Simulation summary

Crystal & Case & Theory & Remark & Smallest-magnitude principal value of the ¹³C hyperfine tensor [MHz] & ¹³C hyperfine tensor eigenvalue with the second-largest absolute value [MHz] & Principal ¹³C hyperfine coupling constant of largest magnitude [MHz] & Core-polarization contribution to the ¹³C isotropic hyperfine coupling constant [MHz] \\
\hline
4H-silicon carbide & O_i–Sc_Si, 4H polytype, charge +1, spin 1, on the quasi-cubic site of Si, about C1 symmetry, nucleus: C with 1 O at 1.37 Å, 2 Si at 1.83 Å and 1 Sc at 2.48 Å, with the most spin & HSE & the ground state is unsure & 6.78 & 8.71 & 98.8 & -34.8 \\